Relaxed structures from a DFT study of these cases:
- C on Si's site with added H near the interface of SiO2 on Si0.75Ge0.25(001) strained to Si
- C on Si's site near the interface of SiO2 on Si0.75Ge0.25(001) strained to Si

They can include metastable forms and reference structures, such as a clean host or a free molecule. Learned potentials proposed many of the starting structures, and made any amorphous part.

A periodic cell (CGe20H6O69Si112, charge -2), relaxed in r2SCAN:
208
Lattice="10.8886 0 0 0 10.8886 0 0.5327 0.1803 30.2467" pbc="T T T"
O 2.836 8.215 0.153
O 8.344 2.726 0.258
Si 1.687 7.122 0.641
Si 1.326 1.307 0.747
Si 4.436 4.124 0.667
Si 3.957 9.327 0.671
Si 7.274 1.583 0.803
Si 7.494 7.4 0.817
Si 9.177 9.121 0.791
Si 9.456 3.785 0.884
Si 2.841 5.423 1.871
Si 2.849 0.046 2.009
Si 8.353 5.535 2.016
Si 0.116 8.215 2.013
Si 5.601 8.219 1.977
Si 5.704 2.784 2.093
Si 8.311 10.859 2.13
Si 0.06 2.605 2.207
Si 1.528 4.07 3.338
Si 4.218 6.798 3.289
Si 4.229 1.423 3.363
Si 7.026 4.165 3.439
Si 9.717 6.828 3.43
Si 1.494 9.563 3.387
Si 6.875 9.56 3.446
Si 9.618 1.295 3.561
Si 2.888 2.772 4.742
Si 2.887 8.177 4.684
Si 8.307 8.204 4.747
Si 8.321 2.77 4.815
Ge 0.155 5.4 4.793
Ge 5.541 5.458 4.776
Ge 5.516 10.911 4.823
Ge 0.127 10.828 4.877
Ge 1.527 1.408 6.193
Ge 6.942 1.422 6.215
Si 4.199 4.09 6.195
Si 9.672 4.054 6.228
Ge 1.557 6.836 6.171
Ge 6.949 6.859 6.196
Si 4.158 9.499 6.18
Si 9.611 9.491 6.239
Si 8.308 5.427 7.55
Si 11.008 2.719 7.611
Si 5.548 2.766 7.579
Si 2.886 5.443 7.589
Si 10.999 8.149 7.554
Si 5.524 8.197 7.582
Si 2.843 10.862 7.561
Si 8.296 10.9 7.595
Si 4.178 1.386 8.886
Si 1.519 4.069 8.927
Si 6.961 4.084 8.928
Si 9.643 6.799 8.908
Si 1.476 9.5 8.913
Si 6.918 9.537 8.927
Si 9.627 1.385 8.995
Si 4.192 6.837 8.988
Si 8.287 8.159 10.241
Si 2.877 2.728 10.288
Ge 5.601 5.432 10.341
Ge 10.994 5.402 10.291
Si 2.793 8.188 10.34
Ge 10.968 10.799 10.343
Ge 5.508 10.912 10.284
Si 8.296 2.793 10.361
Ge 1.512 1.356 11.681
Ge 6.879 1.424 11.723
Si 4.214 4.056 11.704
Si 9.577 9.391 11.731
Si 4.141 9.563 11.691
Si 9.646 4.142 11.793
Ge 1.424 6.796 11.777
Ge 7.03 6.829 11.77
Si 11.018 2.716 13.034
Si 5.537 8.23 12.981
Si 8.203 10.8 12.974
Si 2.899 5.406 13.059
Si 2.811 10.862 13.125
Si 5.538 2.807 13.168
Si 10.723 7.942 13.212
Si 8.498 5.618 13.285
Si 9.579 1.28 14.226
Si 1.343 9.377 14.324
Si 1.5 4.081 14.383
C 9.602 6.828 14.435
Si 4.247 6.88 14.351
Si 6.923 9.445 14.405
Si 4.151 1.408 14.539
Si 7.015 4.185 14.504
Ge 10.918 5.571 15.584
Si 8.474 8.047 15.557
Si 10.875 10.764 15.569
Si 8.348 2.632 15.685
Si 2.799 8.165 15.684
Ge 5.74 5.743 15.836
Ge 5.572 10.87 15.848
Si 2.984 2.976 15.908
O 1.012 0.926 16.301
Si 10.04 3.729 16.858
Si 4.16 4.594 17.039
Si 1.735 6.581 17.015
Si 9.41 9.673 16.987
Si 7.27 1.106 17.099
Si 3.989 9.575 17.087
Si 0.755 2.102 17.384
O 2.291 2.64 17.432
Ge 7.054 7.163 17.382
O 2.906 5.551 17.55
O 8.29 10.768 17.539
H 3.089 10.483 17.857
H 9.626 4.091 18.226
O 4.969 3.957 18.318
O 6.776 1.965 18.418
O 1.066 7.18 18.382
O 9.935 8.91 18.356
Si 5.453 8.547 18.546
O 11.08 1.364 18.722
Si 6.285 3.376 19.05
O 7.515 4.441 19.117
Si 10.603 7.642 19.117
O 9.588 6.373 19.208
Si 7.994 5.995 19.331
O 5.99 9.853 19.428
O 4.903 7.496 19.715
Si 10.859 1.297 20.309
O 5.818 3.101 20.566
O 11.032 8.149 20.6
O 9.28 1.232 20.724
O 0.639 2.62 20.924
O 7.734 6.294 20.935
Si 5.638 10.413 20.908
O 0.644 10.805 20.858
O 4.626 0.782 20.97
O 3.236 2.962 21.244
Si 4.618 7.654 21.305
Si 4.701 2.336 21.431
Si 10.902 9.465 21.522
O 1.587 4.978 21.628
O 3.086 7.236 21.622
O 7.003 10.926 21.588
O 4.926 9.195 21.72
Si 8.567 0.271 21.827
Si 1.767 3.359 21.798
O 9.32 9.726 21.787
O 5.548 6.696 22.211
Si 7.04 6.105 22.386
Si 2.351 6.1 22.508
O 6.987 4.547 22.854
O 0.759 9.226 22.931
O 5.211 2.515 22.963
O 8.751 0.933 23.284
O 1.515 2.856 23.312
O 3.47 5.275 23.339
O 1.371 6.777 23.593
O 7.763 6.947 23.573
Si 6.197 3.49 23.805
H 1.958 3.285 24.052
Si 0.681 8.138 24.122
O 10.046 7.8 24.473
Si 8.106 1.213 24.732
O 7.207 2.557 24.651
O 5.324 4.343 24.871
Si 3.924 5.137 24.875
Si 8.618 7.237 24.921
O 7.204 10.815 25.175
O 1.407 8.717 25.424
O 4.087 6.593 25.54
O 2.74 4.253 25.555
O 9.341 1.479 25.739
O 8.788 5.843 25.741
O 7.96 8.373 25.883
O 5.448 8.852 25.98
H 2.877 10.641 26.127
Si 6.9 9.569 26.18
O 0.778 2.719 26.408
Si 2.154 9.475 26.646
Si 4.547 7.674 26.661
Si 10.17 2.264 26.883
Si 2.054 3.599 26.872
O 9.368 3.64 27.214
Si 9.003 5.226 27.23
O 3.226 8.399 27.258
O 3.156 2.651 27.569
O 5.332 4.167 27.65
O 1.068 9.975 27.734
O 6.953 10.195 27.677
O 5.391 6.846 27.774
O 1.649 4.804 27.854
O 10.218 6.055 27.932
O 5.396 1.456 27.977
O 7.62 5.419 28.033
O 10.351 1.208 28.098
Si 4.607 2.839 28.264
Si 6.042 5.467 28.346
Si 6.177 0.251 28.757
Si 0.598 5.559 28.832
Si 11.053 10.8 28.807
O 1.402 6.762 29.542
O 9.964 9.792 29.452
H 7.733 7.33 29.63
O 5.122 10.213 29.56
O 7.24 0.971 29.724
O 4.465 3.14 29.843
O 10.91 4.483 29.873
O 5.799 5.374 29.945
O 1.067 0.403 30.039
H 2.395 2.485 30.061

A periodic cell (CGe20H6O69Si112, charge -1, net moment 1 μB), relaxed in r2SCAN:
208
Lattice="10.8886 0 0 0 10.8886 0 0.5327 0.1803 30.2467" pbc="T T T"
O 2.83 8.206 0.165
O 8.338 2.718 0.266
Si 1.679 7.11 0.631
Si 1.313 1.293 0.736
Si 4.431 4.12 0.653
Si 3.953 9.323 0.661
Si 7.266 1.572 0.793
Si 7.483 7.389 0.802
Si 9.169 9.115 0.781
Si 9.454 3.783 0.871
Si 2.837 5.417 1.867
Si 2.843 0.042 2.003
Si 8.345 5.53 2.009
Si 0.112 8.207 2.006
Si 5.598 8.211 1.971
Si 5.697 2.776 2.083
Si 8.305 10.854 2.126
Si 0.058 2.603 2.201
Si 1.521 4.068 3.338
Si 4.217 6.786 3.286
Si 4.226 1.414 3.359
Si 7.016 4.158 3.431
Si 9.714 6.818 3.425
Si 1.487 9.557 3.381
Si 6.868 9.555 3.442
Si 9.62 1.287 3.552
Si 2.885 2.766 4.742
Si 2.884 8.172 4.681
Si 8.304 8.198 4.749
Si 8.32 2.763 4.81
Ge 0.156 5.401 4.794
Ge 5.541 5.453 4.773
Ge 5.516 10.911 4.822
Ge 0.128 10.824 4.872
Ge 1.523 1.402 6.188
Ge 6.942 1.417 6.211
Si 4.198 4.086 6.191
Si 9.671 4.051 6.221
Ge 1.555 6.834 6.168
Ge 6.945 6.85 6.19
Si 4.157 9.498 6.176
Si 9.612 9.49 6.235
Si 8.309 5.428 7.548
Si 11.011 2.715 7.608
Si 5.552 2.764 7.578
Si 2.886 5.445 7.587
Si 5.528 8.194 7.578
Si 11.003 8.151 7.555
Si 2.843 10.865 7.56
Si 8.297 10.901 7.595
Si 4.182 1.384 8.885
Si 1.518 4.068 8.925
Si 6.961 4.085 8.929
Si 9.648 6.796 8.907
Si 1.475 9.504 8.917
Si 6.916 9.537 8.926
Si 9.632 1.379 8.999
Si 4.197 6.833 8.987
Si 8.291 8.16 10.242
Si 2.882 2.731 10.288
Ge 5.607 5.436 10.345
Ge 10.999 5.403 10.293
Si 2.799 8.191 10.34
Ge 5.512 10.914 10.286
Si 8.3 2.793 10.364
Ge 10.978 10.806 10.353
Ge 1.52 1.362 11.686
Ge 6.88 1.424 11.721
Si 4.219 4.063 11.705
Si 9.581 9.397 11.731
Si 4.148 9.565 11.694
Si 9.652 4.143 11.794
Ge 1.429 6.796 11.772
Ge 7.034 6.831 11.77
Si 11.026 2.719 13.041
Si 5.548 8.233 12.986
Si 8.206 10.809 12.979
Si 2.903 5.42 13.063
Si 2.815 10.868 13.13
Si 5.548 2.811 13.172
Si 10.737 7.939 13.216
Si 8.502 5.622 13.291
Si 9.585 1.285 14.232
Si 1.348 9.382 14.331
Si 1.501 4.094 14.389
C 9.614 6.827 14.44
Si 4.257 6.886 14.358
Si 6.931 9.45 14.411
Si 4.162 1.407 14.545
Si 7.018 4.191 14.513
Ge 10.926 5.588 15.599
Si 8.481 8.043 15.577
Si 10.884 10.773 15.579
Si 8.355 2.64 15.692
Si 2.811 8.175 15.689
Ge 5.748 5.751 15.847
Si 2.988 2.98 15.917
Ge 5.585 10.875 15.859
O 1.02 0.944 16.296
Si 10.046 3.741 16.863
Si 4.166 4.599 17.046
Si 1.746 6.598 17.027
Si 9.424 9.678 17
Si 7.281 1.114 17.11
Si 3.997 9.585 17.094
Si 0.761 2.109 17.394
O 2.297 2.648 17.438
Ge 7.058 7.169 17.396
O 2.909 5.556 17.548
O 8.299 10.772 17.538
H 3.093 10.5 17.849
H 9.628 4.107 18.228
O 4.976 3.959 18.318
O 6.784 1.971 18.422
O 1.075 7.191 18.389
O 9.945 8.916 18.364
Si 5.455 8.556 18.557
O 11.074 1.364 18.718
Si 6.29 3.381 19.059
O 7.52 4.447 19.113
Si 10.611 7.647 19.131
O 9.596 6.378 19.207
Si 8.004 5.997 19.341
O 5.994 9.863 19.429
O 4.904 7.5 19.713
Si 10.859 1.301 20.31
O 5.82 3.108 20.57
O 11.037 8.154 20.61
O 9.28 1.236 20.722
O 0.641 2.629 20.909
O 7.737 6.296 20.937
Si 5.638 10.42 20.913
O 0.646 10.81 20.856
O 4.627 0.79 20.966
O 3.236 2.97 21.237
Si 4.617 7.657 21.308
Si 4.699 2.342 21.433
Si 10.906 9.474 21.532
O 1.585 4.984 21.622
O 3.085 7.238 21.616
O 7.005 10.93 21.59
O 4.926 9.2 21.717
Si 8.568 0.276 21.83
Si 1.766 3.365 21.792
O 9.322 9.732 21.789
O 5.55 6.698 22.207
Si 7.04 6.105 22.389
Si 2.35 6.103 22.505
O 6.985 4.548 22.855
O 0.759 9.234 22.94
O 5.207 2.519 22.965
O 8.75 0.941 23.285
O 1.508 2.854 23.301
O 3.469 5.277 23.335
O 1.371 6.781 23.589
O 7.763 6.95 23.573
Si 6.195 3.493 23.808
H 1.951 3.277 24.045
Si 0.681 8.14 24.125
O 10.048 7.798 24.477
Si 8.1 1.212 24.732
O 7.203 2.558 24.655
O 5.322 4.347 24.872
Si 3.918 5.135 24.871
Si 8.618 7.236 24.92
O 7.198 10.812 25.168
O 1.407 8.713 25.431
O 2.736 4.244 25.546
O 4.073 6.588 25.546
O 9.331 1.47 25.747
O 8.783 5.839 25.739
O 7.959 8.37 25.884
O 5.444 8.845 25.973
H 2.87 10.645 26.138
Si 6.894 9.564 26.17
O 0.771 2.712 26.405
Si 4.542 7.671 26.658
Si 2.153 9.473 26.65
Si 10.164 2.258 26.882
Si 2.048 3.593 26.861
O 9.365 3.635 27.22
Si 8.996 5.22 27.225
O 3.227 8.401 27.266
O 3.147 2.646 27.567
O 5.326 4.163 27.651
O 1.065 9.966 27.745
O 6.945 10.188 27.67
O 1.646 4.799 27.846
O 5.386 6.844 27.774
O 10.209 6.051 27.934
O 5.389 1.453 27.978
O 7.616 5.414 28.036
O 10.349 1.206 28.104
Si 4.597 2.835 28.257
Si 6.037 5.465 28.339
Si 6.171 0.244 28.745
Si 0.594 5.551 28.819
Si 11.041 10.79 28.803
O 9.946 9.78 29.447
O 1.395 6.754 29.538
H 7.73 7.326 29.614
O 5.117 10.208 29.557
O 7.235 0.957 29.72
O 4.451 3.136 29.84
O 10.913 4.476 29.869
O 5.794 5.372 29.942
H 2.385 2.457 30.039
O 1.036 0.38 30.059

A periodic cell (CGe20H6O69Si112), relaxed in r2SCAN:
208
Lattice="10.8886 0 0 0 10.8886 0 0.5327 0.1803 30.2467" pbc="T T T"
O 2.824 8.197 0.176
O 8.332 2.711 0.271
Si 4.422 4.113 0.64
Si 1.67 7.098 0.62
Si 3.948 9.319 0.649
Si 1.298 1.28 0.723
Si 7.256 1.562 0.78
Si 7.469 7.379 0.785
Si 9.159 9.107 0.77
Si 9.451 3.779 0.858
Si 2.829 5.409 1.861
Si 2.835 0.038 1.993
Si 8.334 5.525 1.998
Si 0.106 8.198 1.996
Si 5.593 8.203 1.964
Si 5.688 2.767 2.072
Si 8.298 10.849 2.118
Si 0.054 2.6 2.194
Si 1.511 4.066 3.336
Si 4.213 6.774 3.28
Si 4.221 1.404 3.353
Si 7.005 4.15 3.42
Si 9.708 6.807 3.416
Si 1.478 9.553 3.37
Si 6.859 9.551 3.435
Si 9.618 1.278 3.542
Si 2.88 2.76 4.741
Si 2.878 8.168 4.678
Si 8.317 2.756 4.804
Ge 0.154 5.402 4.793
Ge 5.539 5.447 4.768
Si 8.298 8.192 4.751
Ge 5.515 10.909 4.819
Ge 0.127 10.82 4.866
Ge 1.517 1.395 6.181
Ge 6.938 1.413 6.205
Si 9.668 4.05 6.213
Si 4.197 4.082 6.186
Ge 1.549 6.832 6.163
Ge 6.938 6.841 6.183
Si 4.156 9.497 6.17
Si 9.612 9.489 6.23
Si 8.308 5.429 7.547
Si 11.013 2.712 7.606
Si 5.555 2.761 7.577
Si 2.884 5.448 7.584
Si 5.531 8.192 7.576
Si 11.006 8.152 7.557
Si 2.84 10.868 7.559
Si 8.296 10.903 7.595
Si 4.184 1.381 8.886
Si 1.516 4.069 8.923
Si 6.959 4.087 8.932
Si 9.653 6.791 8.908
Si 1.473 9.508 8.921
Si 6.914 9.539 8.925
Si 9.636 1.373 9.002
Si 4.202 6.829 8.987
Si 8.294 8.162 10.245
Si 2.887 2.735 10.29
Ge 11.006 5.405 10.298
Si 2.805 8.193 10.344
Ge 5.516 10.917 10.29
Si 8.304 2.793 10.368
Ge 5.614 5.441 10.35
Ge 10.988 10.815 10.363
Ge 1.527 1.368 11.692
Ge 6.881 1.426 11.722
Si 4.223 4.07 11.708
Si 9.586 9.405 11.732
Si 4.155 9.567 11.698
Si 9.659 4.145 11.796
Ge 1.433 6.798 11.771
Ge 7.038 6.833 11.773
Si 5.559 8.236 12.994
Si 8.209 10.819 12.986
Si 11.036 2.724 13.051
Si 2.908 5.433 13.071
Si 2.821 10.875 13.138
Si 5.557 2.816 13.178
Si 10.751 7.939 13.222
Si 8.508 5.628 13.299
Si 9.592 1.291 14.239
Si 1.355 9.386 14.34
Si 1.506 4.105 14.398
C 9.624 6.829 14.444
Si 4.267 6.891 14.367
Si 6.941 9.456 14.419
Si 7.024 4.197 14.523
Si 4.173 1.408 14.554
Ge 10.935 5.601 15.614
Si 8.489 8.043 15.594
Si 10.895 10.781 15.588
Si 8.364 2.649 15.699
Si 2.823 8.184 15.696
Si 2.995 2.984 15.931
Ge 5.758 5.759 15.858
Ge 5.599 10.881 15.869
O 1.03 0.962 16.288
Si 10.054 3.75 16.871
Si 1.758 6.61 17.04
Si 9.438 9.684 17.013
Si 7.293 1.121 17.119
Si 4.175 4.603 17.057
Si 4.006 9.596 17.101
Si 0.767 2.112 17.403
O 2.303 2.654 17.446
Ge 7.065 7.175 17.409
O 2.916 5.561 17.549
O 8.309 10.777 17.537
H 3.098 10.52 17.839
H 9.633 4.12 18.231
O 4.987 3.964 18.323
O 6.793 1.977 18.425
O 1.084 7.201 18.396
O 9.956 8.921 18.371
Si 5.46 8.566 18.569
O 11.068 1.355 18.711
Si 6.301 3.386 19.07
O 7.531 4.452 19.107
Si 10.621 7.654 19.145
O 9.605 6.384 19.208
Si 8.016 5.998 19.351
O 5.999 9.874 19.43
O 4.909 7.505 19.713
Si 10.863 1.304 20.311
O 5.832 3.112 20.577
O 11.045 8.16 20.621
O 9.285 1.244 20.723
O 0.652 2.639 20.882
O 7.742 6.296 20.94
Si 5.641 10.43 20.918
O 0.651 10.815 20.858
O 4.629 0.797 20.963
O 3.244 2.984 21.224
Si 4.619 7.662 21.311
Si 4.701 2.348 21.435
Si 10.909 9.482 21.541
O 1.586 4.991 21.615
O 3.087 7.244 21.614
O 7.008 10.941 21.589
O 4.93 9.205 21.715
Si 8.571 0.284 21.832
Si 1.77 3.372 21.778
O 9.324 9.739 21.786
O 5.553 6.701 22.206
Si 7.041 6.106 22.394
Si 2.35 6.108 22.502
O 6.985 4.549 22.859
O 5.204 2.523 22.968
O 0.756 9.243 22.951
O 8.752 0.945 23.287
O 1.508 2.85 23.282
O 3.469 5.28 23.331
O 1.374 6.787 23.587
O 7.767 6.952 23.572
Si 6.193 3.494 23.812
H 1.953 3.265 24.029
Si 0.682 8.141 24.129
O 10.052 7.793 24.487
Si 8.092 1.21 24.732
O 7.198 2.557 24.66
O 5.32 4.35 24.876
Si 3.913 5.132 24.868
Si 8.619 7.234 24.921
O 7.189 10.807 25.161
O 1.408 8.711 25.438
O 2.731 4.233 25.537
O 4.057 6.581 25.554
O 8.775 5.834 25.74
O 9.317 1.458 25.757
O 7.957 8.366 25.885
O 5.439 8.837 25.966
H 2.865 10.65 26.148
Si 6.888 9.557 26.159
O 0.762 2.702 26.4
Si 4.535 7.668 26.656
Si 2.152 9.473 26.654
Si 2.039 3.585 26.848
Si 10.156 2.252 26.881
O 9.361 3.63 27.227
Si 8.986 5.213 27.223
O 3.229 8.404 27.274
O 3.134 2.639 27.565
O 5.314 4.159 27.652
O 6.937 10.182 27.663
O 1.637 4.792 27.834
O 5.381 6.843 27.776
O 1.065 9.959 27.756
O 10.195 6.047 27.941
O 5.38 1.45 27.978
O 7.609 5.404 28.04
O 10.346 1.203 28.111
Si 4.584 2.83 28.249
Si 6.028 5.461 28.332
Si 6.164 0.237 28.731
Si 0.588 5.543 28.805
Si 11.029 10.781 28.799
O 9.929 9.767 29.439
O 1.389 6.745 29.532
H 7.721 7.32 29.597
O 5.112 10.203 29.552
O 7.229 0.944 29.714
O 4.435 3.128 29.837
O 10.917 4.47 29.868
O 5.785 5.368 29.94
H 2.368 2.432 30.014
O 1.004 0.357 30.081

A periodic cell (CGe20H6O69Si112), relaxed in r2SCAN:
208
Lattice="10.8886 0 0 0 10.8886 0 0.5327 0.1803 30.2467" pbc="T T T"
O 2.819 8.193 0.17
O 8.328 2.707 0.265
Si 4.418 4.109 0.635
Si 1.665 7.094 0.615
Si 3.943 9.315 0.644
Si 1.293 1.277 0.719
Si 7.252 1.558 0.774
Si 7.463 7.375 0.78
Si 9.154 9.103 0.764
Si 9.447 3.774 0.851
Si 2.825 5.406 1.857
Si 2.831 0.034 1.988
Si 8.331 5.521 1.99
Si 0.101 8.194 1.99
Si 5.587 8.2 1.96
Si 5.684 2.764 2.067
Si 8.293 10.845 2.112
Si 0.049 2.596 2.19
Si 4.217 1.4 3.347
Si 1.507 4.062 3.331
Si 4.208 6.771 3.276
Si 7.002 4.146 3.414
Si 9.704 6.802 3.41
Si 1.473 9.549 3.364
Si 6.854 9.548 3.43
Si 9.613 1.274 3.537
Si 2.875 2.756 4.735
Si 2.872 8.165 4.675
Si 8.293 8.187 4.743
Si 8.313 2.751 4.8
Ge 0.15 5.398 4.788
Ge 5.537 5.444 4.761
Ge 5.51 10.907 4.816
Ge 0.122 10.816 4.86
Ge 1.513 1.39 6.175
Ge 6.933 1.41 6.203
Si 9.664 4.046 6.208
Si 4.194 4.079 6.177
Ge 1.543 6.829 6.161
Ge 6.933 6.838 6.178
Si 4.151 9.493 6.165
Si 9.608 9.482 6.221
Si 8.304 5.425 7.541
Si 11.01 2.707 7.6
Si 5.55 2.761 7.574
Si 2.884 5.444 7.576
Si 10.998 8.148 7.556
Si 5.526 8.189 7.571
Si 2.835 10.864 7.554
Si 8.291 10.892 7.585
Si 4.18 1.378 8.881
Si 1.517 4.066 8.912
Si 6.953 4.088 8.928
Si 9.643 6.787 8.908
Si 1.468 9.504 8.917
Si 6.91 9.534 8.921
Si 9.633 1.359 8.988
Si 4.198 6.825 8.983
Si 2.884 2.734 10.284
Si 8.296 2.775 10.347
Ge 11.011 5.405 10.286
Si 8.273 8.147 10.253
Si 2.799 8.188 10.34
Ge 5.511 10.913 10.284
Ge 5.622 5.455 10.356
Ge 10.982 10.808 10.359
Ge 1.526 1.363 11.688
Ge 6.875 1.421 11.717
Si 4.221 4.071 11.701
Si 7.001 6.855 11.732
Si 9.579 9.398 11.731
Si 4.153 9.561 11.693
Si 9.669 4.113 11.753
Ge 1.427 6.797 11.771
Si 11.035 2.719 13.048
Si 5.57 8.223 12.972
Si 8.207 10.817 12.981
Si 2.905 5.43 13.066
Si 2.821 10.872 13.135
Si 5.54 2.804 13.173
Ge 8.458 5.616 13.248
Si 10.755 7.947 13.227
Si 9.589 1.288 14.235
Si 1.361 9.393 14.339
Si 1.499 4.11 14.396
Si 4.271 6.887 14.356
Si 6.944 9.448 14.41
Si 6.984 4.17 14.539
C 9.654 6.867 14.472
Si 4.163 1.403 14.553
Ge 10.934 5.613 15.614
Si 8.498 8.053 15.599
Si 10.895 10.783 15.59
Si 8.361 2.646 15.696
Si 2.827 8.18 15.689
Si 2.989 2.986 15.929
Ge 5.749 5.758 15.864
Ge 5.599 10.875 15.861
O 1.024 0.973 16.282
Si 10.046 3.76 16.864
Si 1.756 6.612 17.039
Si 9.436 9.692 17.02
Si 7.289 1.122 17.116
Si 4.166 4.606 17.064
Si 4.008 9.591 17.095
Si 0.758 2.121 17.4
O 2.295 2.662 17.445
Ge 7.069 7.174 17.404
O 8.307 10.784 17.545
O 2.908 5.562 17.558
H 3.098 10.517 17.83
H 9.62 4.123 18.225
O 4.978 3.966 18.328
O 6.781 1.979 18.417
O 1.083 7.215 18.391
O 9.951 8.928 18.38
Si 5.461 8.564 18.565
O 11.059 1.359 18.704
Si 6.294 3.387 19.069
O 7.525 4.452 19.107
Si 10.619 7.658 19.145
O 9.605 6.386 19.205
Si 8.016 5.997 19.349
O 5.996 9.873 19.427
O 4.909 7.502 19.709
Si 10.858 1.304 20.305
O 5.83 3.107 20.576
O 11.044 8.158 20.623
O 9.281 1.245 20.72
O 0.649 2.638 20.876
O 7.743 6.295 20.938
Si 5.638 10.427 20.915
O 0.647 10.816 20.851
O 4.625 0.794 20.963
O 3.241 2.982 21.22
Si 4.618 7.659 21.306
Si 4.697 2.346 21.433
Si 10.907 9.484 21.539
O 1.583 4.991 21.608
O 3.086 7.242 21.607
O 7.005 10.94 21.586
O 4.93 9.201 21.712
Si 8.568 0.284 21.829
Si 1.767 3.372 21.773
O 9.322 9.741 21.785
O 5.551 6.696 22.2
Si 7.039 6.103 22.39
Si 2.347 6.108 22.495
O 6.984 4.546 22.854
O 0.755 9.248 22.95
O 5.199 2.522 22.966
O 8.747 0.947 23.284
O 1.503 2.85 23.277
O 3.464 5.279 23.327
O 1.37 6.789 23.579
O 7.762 6.95 23.57
Si 6.19 3.494 23.809
H 1.948 3.264 24.024
Si 0.679 8.141 24.124
O 10.047 7.793 24.478
Si 8.087 1.208 24.728
O 7.193 2.556 24.659
O 5.318 4.353 24.871
Si 3.908 5.131 24.863
Si 8.616 7.233 24.916
O 7.184 10.805 25.155
O 1.403 8.706 25.436
O 2.73 4.228 25.531
O 4.049 6.579 25.551
O 8.774 5.834 25.736
O 9.311 1.455 25.756
O 7.955 8.366 25.881
O 5.435 8.833 25.96
H 2.858 10.649 26.142
Si 6.884 9.555 26.153
O 0.757 2.699 26.393
Si 2.148 9.471 26.65
Si 4.53 7.666 26.651
Si 2.034 3.582 26.841
Si 10.152 2.249 26.877
O 9.358 3.628 27.222
Si 8.982 5.211 27.218
O 3.226 8.405 27.271
O 3.127 2.636 27.562
O 5.306 4.156 27.647
O 6.931 10.18 27.657
O 1.63 4.792 27.824
O 5.376 6.84 27.771
O 1.061 9.956 27.752
O 10.188 6.045 27.94
O 5.373 1.446 27.973
O 7.603 5.4 28.033
O 10.343 1.202 28.108
Si 4.578 2.827 28.245
Si 6.022 5.458 28.326
Si 6.158 0.234 28.725
Si 0.583 5.54 28.8
Si 11.024 10.778 28.795
O 9.924 9.765 29.434
O 1.385 6.74 29.527
O 5.107 10.199 29.547
H 7.714 7.318 29.592
O 7.224 0.941 29.709
O 4.43 3.125 29.833
O 10.916 4.463 29.861
O 5.78 5.365 29.935
H 2.363 2.428 30.009
O 0.999 0.353 30.078
